[r2SCAN meta-GGA] intermetallic Pt3Ga5 (I4/m, no. 87), neutral vacant platinum site, Pt-rich: formation energy = -0.03 eV
[r2SCAN meta-GGA] Sr3B2N4 (Pm-3m, no. 221), neutral vacant nitrogen site, N-rich: formation energy = 3.48 eV
[r2SCAN meta-GGA] iridium aluminum silicide (Ir19Al17Si25) (I-4m2, no. 119), neutral vacant iridium site, Ir-rich: formation energy = 0.40 eV
[r²SCAN+rVV10] KBa4Sr3Bi3Te3 (R3, no. 146), neutral vacant tellurium site, Te-rich: formation energy = 4.60 eV